First-principles data

MgAg2TeSe4 (P2/m) | SCAN+rVV10 (remark: doubtful: it includes the strain energy of another functional's geometry) | energy relative to the Imma ordering with 46% unlike pairs: 0.272 meV per atom